Computed values

C8H20AgBiI5N in #2; r2SCAN+rVV10; field gradient Vzz (N): 0.126 ×10²¹ V/m²; field gradient's asymmetry (N): 0.89; quadrupole coupling size (N): 0.063 MHz; highest NQR line (N): 0.061 MHz